{"formula": "amorphous Ga2O3", "case": "O atom (bonded to 3 Ga; 2.65 Å from the defect) (the higher in coupling of 2 such) at an O vacancy holding one H (charge +1; as H on metal; the missing O was bonded to 3 Ga; nearest metals Ga at 1.9 Å, Ga at 1.9 Å, Ga at 2.2 Å, Ga at 3.2 Å and Ga at 3.4 Å)", "xc": "HSE06 on r2SCAN geometries", "remark": "such values missed their lab check; a learned potential made the glass", "¹⁷O quadrupolar coupling constant C_Q [MHz]": 7.30}
{"formula": "GaAs", "sg": "F-43m", "case": "Sn substituting for Ga at an undissociated screw dislocation, Burgers vector 1/2⟨110⟩, line along ⟨110⟩, core structure: glide set, reconstructed with a double period, one defect per 16.0 Å of line", "xc": "r²SCAN", "remark": "this method missed its lab check in Si", "binding energy to the dislocation (positive = attractive) at a Fermi level 0.14 eV above the VBM [eV]": 0.47, "binding energy to the dislocation (positive = attractive) at a Fermi level 0.79 eV above the VBM [eV]": 0.75}
{"formula": "Al-for-Ru substitution at the Σ5 (210)[001] symmetric tilt grain boundary in RuAl of CsCl type", "case": "substituting for Ru 2.8 Å from the boundary plane, one antisite atom per 1.19 nm²", "xc": "r²SCAN", "remark": "not checked against measurements", "E_seg relative to a substitutional site in bulk RuAl (negative if bound) [eV]": -0.15}
{"formula": "the reaction SiH3CH3* → CH3* + SiH3* on Si-terminated NbSi2(10-12) precovered with 7.8 CH3 per nm²", "case": "1.53 nm² cell", "xc": "r2SCAN+rVV10//rev-vdW-DF2", "remark": "the same calculation in rev-vdW-DF2 missed its lab check on clean surfaces' barriers; the surface itself rearranges; the barrier may be far too high, as the path may not begin at the reactant's lowest pose; the layer rearranges into a higher form than its reference, and a lower one may exist; may include a further rebuilding of the surface; only an estimate, as no saddle converged", "activation energy (Ea) relative to the adsorbed reactant state [eV]": 1.42}
{"formula": "clean m-HfO2(-111)", "case": "F atom (bonded to 2 Hf of the surface; F-surface Hf 2.04 to 2.53 Å) of the adsorbed product of the step WF5* → WF4* + F* (earlier: WF6 dissociates at its bond to F), coverage 0.76 per nm²", "xc": "r2SCAN ΔSCF on r2SCAN+rVV10 geometries", "remark": "its lab check passed, but had no case like this; the product may have lower forms", "F 1s BE (vs. E_vac of the adsorbate-free surface, one-point calibration to experiment) [eV]": 689.28}
{"formula": "decomposition of adsorbed SiOC(CF3)(CHC(CF3)(O)) to adsorbed hexafluoroacetylacetonate and an adsorbed silicon atom on Rh(100)", "case": "hfac: hexafluoroacetylacetonate", "xc": "optB88-vdW//rev-vdW-DF2", "remark": "the same calculation in rev-vdW-DF2 missed its lab check; the barrier may be too low, as DFT didn't follow the whole path", "activation energy (Ea) relative to the adsorbed reactant state [eV]": 0.52}
{"formula": "gaseous MoO(Me-amd)", "case": "name: (N,N'-dimethylacetamidinato)oxomolybdenum", "xc": "G0W0@ωB97X-D3(BJ)//ωB97X-D3(BJ)", "remark": "not checked against measurements", "IE of occupied level 7, numbered from the top with degenerate levels merged [eV]": 10.8, "IE of occupied level 8, numbered from the top with degenerate levels merged [eV]": 10.8, "IE of occupied level 9, numbered from the top with degenerate levels merged [eV]": 11.1, "IE of occupied level 10, numbered from the top with degenerate levels merged [eV]": 11.4, "IE of occupied level 11, numbered from the top with degenerate levels merged [eV]": 11.9, "IE of occupied level 12, numbered from the top with degenerate levels merged [eV]": 12.3}
{"formula": "interstitial O near the orthorhombic Hf0.5Zr0.5O2(100)/amorphous SiO2 interface", "case": "1.2 Å into the amorphous SiO2 from interface 1, bonded to 1 O + 1 Si at charge +2, bonded to 1 Hf + 1 Si at charge -2", "xc": "HSE", "remark": "one site in one model; includes a wider rearrangement of the stack; the defect moves or rebonds away from this site; its depth differs with its charge; this method missed its lab check", "ε(+2/+1) above the valence band of orthorhombic-phase Hf0.5Zr0.5O2 [eV]": 0.66, "adiabatic (+2/+1) trap level below the orthorhombic Hf0.5Zr0.5O2 conduction band [eV]": 4.90, "thermodynamic transition level ε(+2/+1) relative to the valence band maximum of amorphous SiO2 [eV]": 1.20, "EC − Et (+2/+1, a-SiO2) [eV]": 6.27, "ε(+1/0) above the valence band of orthorhombic-phase Hf0.5Zr0.5O2 [eV]": 1.79, "adiabatic (+1/0) trap level below the orthorhombic Hf0.5Zr0.5O2 conduction band [eV]": 3.78}
{"formula": "a-SiO2 with F coverage of 4.1 nm⁻²", "case": "C atom (in C4H8O; bonded to 2 H and 2 C; one of 2 alike) of reacted butanal (inserted into a surface Si-O bond), coverage 0.69 per nm²", "xc": "r2SCAN ΔSCF on r2SCAN+rVV10 geometries", "remark": "not checked against measurements; one small patch, and a learned potential made the glass; the surface is metastable, as it has a lower form; other products may be lower", "core-level C 1s binding-energy shift (relative to C bonded to 2 H and 2 C in gaseous butanal, a mean over 2 such atoms) [eV]": -0.66, "initial-state part of the C 1s shift (relative to C bonded to 2 H and 2 C in gaseous butanal, a mean over 2 such atoms) [eV]": 0.23, "final-state (screening) part of the C 1s shift (relative to C bonded to 2 H and 2 C in gaseous butanal, a mean over 2 such atoms) [eV]": -0.89}
{"formula": "amorphous In-Ga oxide (In:Ga = 1:2)", "case": "O atom (bonded to 1 In and 2 Ga; 2.63 Å from the defect) (the higher in coupling of 2 such) at an O vacancy holding two H (charge 0; as two H on metals; the missing O was bonded to 3 Ga; nearest metals Ga at 1.9 Å, Ga at 2.3 Å, Ga at 2.4 Å, Ga at 2.9 Å and Ga at 3.0 Å)", "xc": "r²SCAN", "remark": "such values missed their lab check; a learned potential made the glass", "¹⁷O quadrupolar coupling constant C_Q [MHz]": 4.14, "EFG tensor asymmetry": 0.36}
{"formula": "added helium atom in amorphous Ti37Al27C36", "case": "in one cell, at the most stable site, with nearby atoms Ti 1.99, C 2.57, C 2.63 Å away, without zero-point energy", "xc": "r²SCAN", "remark": "not checked against measurements; a site's energy may be too low, if the glass itself settled; a cell of the glass isn't fully settled; a most stable site has a host atom moved to another place, and a lower one may have been missed; a learned potential made the glass", "ΔE_sol,min per atom (He gas reference) [eV]": 1.34}
{"formula": "NO adlayer on the Al-terminated NiAl(100) surface", "case": "1.0 nm² cell", "xc": "r2SCAN+rVV10//rev-vdW-DF2", "remark": "not checked against measurements; the surface itself rearranges; a forced packing, past saturation", "coverage-averaged adsorption energy at 14.1/nm², per adsorbate, negative when stable [eV]": -2.19}
{"formula": "Si on Ga's site with added H near the interface of Al2O3 on GaN(0001)", "case": "0.9 Å into the GaN from interface 1, the Ga face, (0001), of GaN against Al2O3", "xc": "r²SCAN", "remark": "one site in one model; not checked against measurements", "energy cost of removing the bound H as a free atom with EF at the conduction band edge of GaN [eV]": 1.59}
{"formula": "a-In–Ga–Zn–O with cation ratio In:Ga:Zn = 2:3:1", "case": "Ga atom (neighbours O at 1.87, 1.87, 1.97 and 2.01 Å; H at 1.69 Å; nearest metal Ga at 3.19 Å; 1.69 Å from the defect) at an O vacancy with one H 4.2 Å away (charge -1; as H on metal; the missing O was bonded to 2 In and 2 Ga; the metals nearest to the vacant site are In at 1.6 Å, Zn at 1.8 Å, Ga at 1.9 Å, Ga at 3.1 Å and Ga at 3.6 Å)", "xc": "HSE06 on r2SCAN geometries", "remark": "such values missed their lab check; a learned potential made the glass; it may ionize in a larger cell; metals trap two of the electrons, and in HSE06 such forms are almost never as stable as charge +1", "⁷¹Ga QCC (C_Q) [MHz]": -7.6, "EFG tensor asymmetry": 0.42}
{"formula": "reaction Ir(C2H4)2(acac)* + O* → Ir(C2H4)2* + CH3C(O)2CHC(CH3)O* on Ir(100)", "case": "acac: acetylacetonate", "xc": "harmonic transition-state theory on RPBE//rev-vdW-DF2", "remark": "a bond is so stretched that an adsorbate may be little more than its pieces; the path may rise further; only an estimate, as no saddle converged", "log10(k_rev/s⁻¹) at 300 °C, per site at unit coverages": -2.3}
{"formula": "2H-AlN", "case": "lithium–vacancy defect pair (Li(Al)–Va(N)), charge 0, spin 1/2, about Cs symmetry, nucleus: Al with 4 N at 1.86 to 1.91 Å, 3.0 Å from the atom with the most spin, mean of 2 alike", "xc": "HSE", "e²qQ/h of ²⁷Al [MHz]": -3.31, "asymmetry parameter of the electric-field-gradient (EFG) tensor": 0.82, "integrated spin magnetization in the atom's Voronoi volume [electrons]": 0.004, "PAW-sphere s spin population of the atom [electrons]": 0.001, "p-orbital spin population in the atom's PAW sphere [electrons]": 0.002, "atomic d spin population ρd (PAW sphere) [electrons]": 0.001}
{"formula": "HfZrO4", "sg": "Pc", "case": "scandium–yttrium defect pair (Sc(Hf)–Y(Hf)), an ordered alloy, in its lowest form at each charge", "xc": "r²SCAN", "remark": "the pair may not be bound; not checked against measurements", "defect relaxation volume in charge state -2 at EF = E_VBM [Å^3]": 8.7, "Ω_rel for q = -2 with EF at the conduction-band minimum [Å^3]": 4.6, "rate of change of the formation energy with equibiaxial tensile strain in (001), charge -2, Fermi level at the top of the valence band [meV/%]": -131, "∂E_form/∂ε for [100] uniaxial loading with free lateral relaxation, tensile strain positive, charge -2, Fermi energy at the VBM [meV/%]": 9}
{"formula": "ZnO", "sg": "P6_3mc", "case": "substitutional Cd on the Zn site at a pure-edge threading dislocation (b = a), Burgers vector 1/3⟨11-20⟩, line along [0001], glide plane (1-100), core structure: 8 ring, one defect per 10.4 Å of line", "xc": "r²SCAN", "nearest-neighbour distance of Cd in the bulk, charge state 0 [angstrom]": 2.16, "Löwdin charge of Cd in the bulk, charge state 0 [e]": 1.44, "V_rel in bulk (charge state 0) [Å^3]": 7.5}
{"formula": "interstitial C atom close to the interface between SiO2 and 4H-SiC(1-100)", "case": "0.9 Å into the 4H-SiC from interface 1, bonded to 3 C at charge +2, bonded to 3 C + 1 Si at charge -2, Fermi level at the VBM of 4H-SiC, against graphite", "xc": "HSE", "remark": "one site in one model; includes a wider rearrangement of the stack; the defect moves or rebonds away from this site; not checked against measurements", "E_f (q = +1) [eV]": 1.82, "E_f (q = 0) [eV]": 3.41, "E_f (q = -1) [eV]": 6.34, "E_f (q = -2) [eV]": 9.76}
{"formula": "underdense amorphous InGaZnO4 of density 4.75 g/cm³", "case": "hydroxyl's O at interstitial H (charge +1)", "xc": "r2SCAN with a full core hole", "remark": "such values missed their lab check; a learned potential made the glass; some sites aren't minima in HSE06; some sites include a lasting rearrangement of the glass", "change in centroid energy of an atom's O K-edge absorption on introducing the defect, averaged over the 3 sites with a first coordination shell of 2 In and 1 Ga [eV]": 1.09, "O K-edge XAS centroid shift versus the same atom in the defect-free cell, averaged over 3 sites with 3 In neighbours [eV]": 0.99, "change in centroid energy of an atom's O K-edge absorption on introducing the defect, averaged over the 3 sites with a first coordination shell of 1 In and 1 Ga [eV]": 0.92, "site-matched ΔEc of the O K edge relative to the pristine host, averaged over 4 sites bonded to 1 In, 1 Ga and 1 Zn [eV]": 0.77, "change in centroid energy of an atom's O K-edge absorption on introducing the defect, averaged over the 7 sites with a first coordination shell of 1 In and 2 Zn [eV]": 0.84}
{"formula": "a-In–Ga–Zn–O with cation ratio In:Ga:Zn = 3:2:1", "case": "O atom (bonded to 2 Ga and 1 Zn; 3.59 Å from the defect) at an O vacancy (charge 0; the missing O was bonded to 2 In, 1 Ga and 1 Zn; nearest metals In at 1.7 Å, Ga at 1.8 Å, Zn at 2.2 Å, In at 2.4 Å and In at 3.4 Å)", "xc": "r²SCAN", "remark": "not checked against measurements; a learned potential made the glass; with the core hole its sign may differ", "O 1s binding energy shift without final-state effects, relative to the O average in the defect-free film [eV]": -0.03, "O 1s binding energy shift without final-state effects, relative to the same atom in the absence of the defect [eV]": 0.00}
{"formula": "a-In–Ga–Zn–O with cation ratio In:Ga:Zn = 1:4:1", "case": "O atom (bonded to 1 In and 2 Ga; 3.98 Å from the defect) at an O vacancy holding one H (charge -1; as H on metal; the missing O was bonded to 1 In and 3 Ga; nearest metals Ga at 1.8 Å, Ga at 2.0 Å, In at 2.5 Å, Ga at 2.5 Å and Ga at 3.1 Å)", "xc": "r²SCAN", "remark": "not checked against measurements; a learned potential made the glass; metals trap two of the electrons, and in HSE06 such forms are almost never as stable as charge +1; without the cell's charged background, about 0.2 eV higher per unit of positive charge; with the core hole its sign may differ", "O 1s binding energy shift without final-state effects, relative to the O average in the defect-free film [eV]": 0.11, "O 1s binding energy shift without final-state effects, relative to the same atom in the absence of the defect [eV]": -0.19}
{"formula": "bare α-Al2O3(0001)", "case": "etch step HBr(g) → Br (on 1 Al) + H (on 1 O), with the surface's O-Al and O-Al formed (HBr splitting its H-Br bond, starting over Al and O), 1.37 nm² cell", "xc": "ωB97M-V//r2SCAN+rVV10", "remark": "not checked against measurements", "reaction energy referenced to the separated reactants [eV]": -2.06, "ΔE of the same dissociation (separated reactants → most stable product found, not necessarily bonded as written) [eV]": -2.21}
{"formula": "Al3Sc", "sg": "Pm-3m", "case": "L12 structure, under a constant hydrostatic pressure of 8 GPa, in tension along [100], other stresses relaxed, stress and strain counted from the hydrostatic state", "xc": "GGA-PBEsol", "remark": "not checked against measurements; in r2SCAN an instability sets in before the peak", "ideal tensile strength σ_ideal at the first Cauchy stress maximum [GPa]": 26.3, "engineering strain corresponding to the ideal tensile strength [%]": 47.5}